Simulation summary

Compound & Space group & System & Theory & Remark & Result \\
\hline
orthorhombic O8 Ti3 V1 & #65 & - & vdW-DF-cx & doubtful & density of states within about 0.4 eV of the Fermi level 0.286 states/eV per atom; spin polarisation near the Fermi level 85.43 % \\
Hf2SSe2Te & P3m1 & neutral Hf vacancy (next to 3 Se and 3 Te), 24-atom cell, from the pure elements & r2SCAN+rVV10+SOC & doubtful: it includes the strain energy of another functional's geometry & formation energy 5.06 eV \\